Simulation summary

HSE06 on r2SCAN geometries predicts that an O atom (bonded to 2 In and 1 Ga; 2.80 Å from the defect) at an O vacancy (charge 0; the missing O was bonded to 2 In and 1 Ga; nearest metals In at 1.9 Å, In at 1.9 Å, Ga at 3.0 Å, In at 3.1 Å and Ga at 3.5 Å) in a-InGaZnO4 (remark: such values missed their lab check; a learned potential made the glass) has a ¹⁷O QCC (C_Q) of 4.99 MHz.
HSE06 on r2SCAN geometries gives an O atom (bonded to 1 In, 2 Ga and 1 Zn; 3.04 Å from the defect) at interstitial H (charge +1; as a hydroxyl; nearest metals Ga at 2.4 Å, Ga at 2.4 Å, Zn at 2.4 Å, Ga at 2.7 Å and Zn at 2.9 Å) in a-InGaZnO (In:Ga:Zn = 1:2:1) (remark: such values missed their lab check; a learned potential made the glass) a ¹⁷O QCC (C_Q) of -1.86 MHz.
DFT-r2SCAN predicts that an O atom (bonded to 3 In and 1 Ga; to 2 In and 1 Ga without the defect; 2.56 Å from the defect) at interstitial H (charge -1; as a hydroxyl; nearest metals Ga at 2.4 Å, In at 2.6 Å, In at 2.7 Å, In at 3.2 Å and In at 3.2 Å) in a-InGaZnO (In:Ga:Zn = 2:2:1) (remark: such values missed their lab check; a learned potential made the glass; metals trap two of the electrons, and in HSE06 such forms are almost never as stable as charge +1; includes a lasting rearrangement of the glass; the sign means little, as η is near 1) has a ¹⁷O QCC (C_Q) of -4.80 MHz and an electric field gradient asymmetry parameter of 0.96.
DFT-r2SCAN predicts that an O atom (bonded to 3 In and 1 Zn; 3.39 Å from the defect) at an O vacancy holding two H (charge +2; as one H on metal and a hydroxyl; the missing O was bonded to 3 In; nearest metals In at 2.0 Å, In at 2.2 Å, In at 2.2 Å, Ga at 3.0 Å and Zn at 3.1 Å) in a-InGaZnO (In:Ga:Zn = 4:2:3) (remark: such values missed their lab check; a learned potential made the glass) has a ¹⁷O QCC (C_Q) of -2.81 MHz and an electric field gradient asymmetry parameter of 0.39.
LAK on r2SCAN geometries gives an O atom (bonded to 1 Ga and 3 Zn; 3.24 Å from the defect) at an O vacancy holding one H (charge +1; as H on metal; the missing O was bonded to 2 Ga and 2 Zn; nearest metals Zn at 1.8 Å, Zn at 2.0 Å, Ga at 2.5 Å, Zn at 3.0 Å and Ga at 3.0 Å) in non-crystalline Ga-Zn oxide of metal composition Ga:Zn = 1:1 (remark: such values missed their lab check; a learned potential made the glass) a ¹⁷O QCC (C_Q) of 1.57 MHz.
HSE06 on r2SCAN geometries predicts that an O atom (bonded to 2 In and 2 Zn; 3.47 Å from the defect) at interstitial H (charge +1; as a hydroxyl; nearest metals Zn at 2.3 Å, In at 2.4 Å, In at 2.5 Å, Zn at 2.6 Å and In at 3.0 Å) in a-InGaZnO (In:Ga:Zn = 5:1:6) (remark: such values missed their lab check; a learned potential made the glass) has a ¹⁷O QCC (C_Q) of -3.75 MHz.
DFT-r2SCAN predicts that an O atom (bonded to 4 Zn; 3.90 Å from the defect) at interstitial H (charge +1; as a hydroxyl; nearest metals Ga at 2.4 Å, Zn at 2.5 Å, Zn at 2.5 Å, Zn at 2.6 Å and Zn at 2.8 Å) in non-crystalline Ga-Zn oxide of metal composition Ga:Zn = 1:2 (remark: such values missed their lab check; a learned potential made the glass; includes a lasting rearrangement of the glass) has a ¹⁷O QCC (C_Q) of 3.91 MHz and an electric field gradient asymmetry parameter of 0.22.
DFT-r2SCAN gives an O atom (bonded to 3 In; 3.12 Å from the defect) at interstitial H (charge -1; as a hydroxyl; nearest metals Zn at 2.5 Å, In at 2.6 Å, In at 2.8 Å, In at 2.9 Å and In at 2.9 Å) in amorphous In-Zn oxide (In:Zn = 5:1) (remark: such values missed their lab check; a learned potential made the glass; it may ionize in a larger cell; metals trap two of the electrons, and in HSE06 such forms are almost never as stable as charge +1; includes a lasting rearrangement of the glass) a ¹⁷O QCC (C_Q) of 4.53 MHz and an electric field gradient asymmetry parameter of 0.27.
r2SCAN with semicore states predicts that an O atom (bonded to 3 In at 1.99 to 2.16 Å) in a-InGaZnO (In:Ga:Zn = 10:1:1) (pristine, quenched model 4) (remark: such values missed their lab check; a learned potential made the glass; the sign means little, as η is near 1) has a ¹⁷O QCC (C_Q) of 4.32 MHz.
DFT-r2SCAN predicts that an O atom (bonded to 2 Ga and 1 Zn; 2.78 Å from the defect) at interstitial H (charge -1; as H on metal; nearest metals Ga at 1.6 Å, Ga at 2.1 Å, Ga at 3.0 Å, Ga at 3.1 Å and Zn at 3.3 Å) in non-crystalline Ga-Zn oxide of metal composition Ga:Zn = 5:1 (remark: such values missed their lab check; a learned potential made the glass; usually not the lowest form at this charge; includes a lasting rearrangement of the glass) has a ¹⁷O QCC (C_Q) of 5.19 MHz and an electric field gradient asymmetry parameter of 0.30.
HSE06 on r2SCAN geometries predicts that an O atom (bonded to 2 Ga and 1 Zn at 1.83 to 1.89 Å) in amorphous In-Ga-Zn oxide (In:Ga:Zn = 1:3:2) (defect-free, quenched sample 4) (remark: such values missed their lab check; a learned potential made the glass) has a ¹⁷O QCC (C_Q) of 5.45 MHz.
LAK on r2SCAN geometries gives an O atom (bonded to 3 In and 1 Zn at 2.00 to 2.39 Å) in a-InGaZnO (In:Ga:Zn = 2:1:2) (pristine, quenched model 4) (remark: such values missed their lab check; a learned potential made the glass) a ¹⁷O QCC (C_Q) of 1.93 MHz.
LAK on r2SCAN geometries gives an O atom (bonded to 2 In and 2 Zn; 3.82 Å from the defect) at interstitial H (charge -1; as a hydroxyl; nearest metals In at 2.3 Å, Zn at 2.3 Å, In at 2.4 Å, In at 2.5 Å and In at 2.9 Å) in non-crystalline In-Zn oxide of metal composition In:Zn = 2:1 (remark: such values missed their lab check; a learned potential made the glass; it may ionize in a larger cell; metals trap two of the electrons, and in HSE06 such forms are almost never as stable as charge +1; includes a lasting rearrangement of the glass) a ¹⁷O QCC (C_Q) of 3.71 MHz.
DFT-r2SCAN predicts that an O atom (bonded to 3 In; 2.96 Å from the defect) at an O vacancy holding two H (charge 0; as two H on metals; the missing O was bonded to 3 In and 1 Zn; nearest metals In at 2.1 Å, In at 2.1 Å, In at 2.1 Å, In at 3.3 Å and In at 3.8 Å) in a-InGaZnO (In:Ga:Zn = 4:1:1) (remark: such values missed their lab check; a learned potential made the glass; includes a lasting rearrangement of the glass) has a ¹⁷O QCC (C_Q) of 4.36 MHz and an electric field gradient asymmetry parameter of 0.42.
HSE06 on r2SCAN geometries gives an O atom (bonded to 2 In, 1 Ga and 1 Zn at 1.78 to 2.31 Å) in amorphous In-Ga-Zn oxide (In:Ga:Zn = 1:1:2) (defect-free, quenched sample 6) (remark: such values missed their lab check; a learned potential made the glass) a ¹⁷O QCC (C_Q) of -3.53 MHz.
DFT-r2SCAN predicts that an O atom (bonded to 4 In at 2.06 to 2.34 Å) in non-crystalline In-Ga oxide of metal composition In:Ga = 2:1 (pristine, quenched model 1) (remark: such values missed their lab check; a learned potential made the glass) has a ¹⁷O QCC (C_Q) of -1.95 MHz and an electric field gradient asymmetry parameter of 0.70.
r2SCAN with semicore states predicts that an O atom (bonded to 3 In and 1 Zn at 1.99 to 2.25 Å) in a-InGaZnO (In:Ga:Zn = 5:1:3) (pristine, quenched model 4) (remark: such values missed their lab check; a learned potential made the glass) has a ¹⁷O QCC (C_Q) of -1.66 MHz.
HSE06 on r2SCAN geometries gives an O atom (bonded to 2 In, 1 Ga and 1 Zn at 1.88 to 2.27 Å) in amorphous In-Ga-Zn oxide (In:Ga:Zn = 3:2:1) (defect-free, quenched sample 2) (remark: such values missed their lab check; a learned potential made the glass) a ¹⁷O QCC (C_Q) of 4.76 MHz.
DFT-r2SCAN gives an O atom (bonded to 3 In and 1 Ga; to 4 In and 1 Ga without the defect; 3.08 Å from the defect) at an O vacancy (charge 0; the missing O was bonded to 4 In; nearest metals In at 1.7 Å, In at 2.1 Å, In at 2.5 Å, In at 2.6 Å and Ga at 3.8 Å) in non-crystalline In-Ga oxide of metal composition In:Ga = 1:1 (remark: such values missed their lab check; a learned potential made the glass; includes a lasting rearrangement of the glass; the sign means little, as η is near 1) a ¹⁷O QCC (C_Q) of 1.50 MHz and an electric field gradient asymmetry parameter of 0.97.
HSE06 on r2SCAN geometries gives an O atom (bonded to 3 In; 2.92 Å from the defect) at interstitial H (charge -1; as a hydroxyl; nearest metals In at 2.7 Å, In at 2.7 Å, In at 2.8 Å, In at 3.0 Å and In at 3.1 Å) in a-In2O3 (remark: such values missed their lab check; a learned potential made the glass; it may ionize in a larger cell; metals trap two of the electrons, and in HSE06 such forms are almost never as stable as charge +1) a ¹⁷O QCC (C_Q) of 4.19 MHz.
LAK on r2SCAN geometries predicts that an O atom (bonded to 1 In and 3 Zn; 3.89 Å from the defect) at interstitial H (charge -1; as a hydroxyl; nearest metals Zn at 2.4 Å, Zn at 2.4 Å, Zn at 2.6 Å, Zn at 2.8 Å and Zn at 2.9 Å) in amorphous In-Zn oxide (In:Zn = 1:5) (remark: such values missed their lab check; a learned potential made the glass; it may ionize in a larger cell; metals trap two of the electrons, and in HSE06 such forms are almost never as stable as charge +1; includes a lasting rearrangement of the glass) has a ¹⁷O QCC (C_Q) of 5.19 MHz.
LAK on r2SCAN geometries gives an O atom (bonded to 2 Ga and 1 Zn; 3.01 Å from the defect) at an O vacancy (charge +2; the missing O was bonded to 1 In, 2 Ga and 1 Zn; nearest metals Zn at 2.3 Å, In at 2.6 Å, Ga at 2.8 Å, Ga at 2.9 Å and Ga at 3.1 Å) in a-InGaZnO (In:Ga:Zn = 1:3:6) (remark: such values missed their lab check; a learned potential made the glass) a ¹⁷O QCC (C_Q) of 5.05 MHz.
LAK on r2SCAN geometries gives an O atom (bonded to 2 In and 2 Zn at 1.94 to 2.40 Å) in non-crystalline In-Zn oxide of metal composition In:Zn = 1:3 (pristine, quenched model 2) (remark: such values missed their lab check; a learned potential made the glass; the sign means little, as η is near 1) a ¹⁷O QCC (C_Q) of -1.37 MHz.
LAK on r2SCAN geometries predicts that an O atom (bonded to 1 In and 2 Ga; 1.69 Å from the defect) at interstitial H (charge +1; as a hydroxyl; nearest metals Ga at 2.4 Å, Ga at 2.5 Å, In at 2.5 Å, Ga at 2.8 Å and Ga at 2.9 Å) in non-crystalline In-Ga oxide of metal composition In:Ga = 1:5 (remark: such values missed their lab check; a learned potential made the glass; the sign means little, as η is near 1) has a ¹⁷O QCC (C_Q) of 3.58 MHz.
LAK on r2SCAN geometries predicts that an O atom (bonded to 3 In and 1 Ga; 2.83 Å from the defect) at an O vacancy (charge +2; the missing O was bonded to 1 In and 3 Zn; nearest metals Zn at 2.4 Å, Zn at 2.4 Å, Zn at 2.4 Å, In at 2.6 Å and Zn at 3.1 Å) in a-InGaZnO (In:Ga:Zn = 1:1:4) (remark: such values missed their lab check; a learned potential made the glass; includes a lasting rearrangement of the glass) has a ¹⁷O QCC (C_Q) of 2.25 MHz.
LAK on r2SCAN geometries predicts that an O atom (bonded to 3 Ga at 1.85 to 2.01 Å) (the lower in coupling of 2 such) in a-Ga2O3 (pristine, quenched model 2) (remark: such values missed their lab check; a learned potential made the glass; the sign means little, as η is near 1) has a ¹⁷O QCC (C_Q) of 3.63 MHz.
HSE06 on r2SCAN geometries predicts that an O atom (bonded to 1 In, 2 Ga and 1 Zn at 1.93 to 2.23 Å) in amorphous In-Ga-Zn oxide (In:Ga:Zn = 3:1:1) (defect-free, quenched sample 1) (remark: such values missed their lab check; a learned potential made the glass) has a ¹⁷O QCC (C_Q) of -2.18 MHz.
DFT-r2SCAN predicts that an O atom (bonded to 2 In and 1 Zn at 1.91 to 2.11 Å) in a-InGaZnO (In:Ga:Zn = 2:1:1) (pristine, quenched model 2) (remark: such values missed their lab check; a learned potential made the glass) has a ¹⁷O QCC (C_Q) of 4.39 MHz and an electric field gradient asymmetry parameter of 0.28.
LAK on r2SCAN geometries predicts that an O atom (bonded to 3 In and 1 Zn at 1.97 to 2.60 Å) in a-InGaZnO (In:Ga:Zn = 3:1:2) (pristine, quenched model 3) (remark: such values missed their lab check; a learned potential made the glass) has a ¹⁷O QCC (C_Q) of 2.79 MHz.